First-principles data

Compound; Symmetry; Method; Average volume per atom [Å³/atom]
SrPd2Ga2; P4/nmm; r2SCAN; 19.9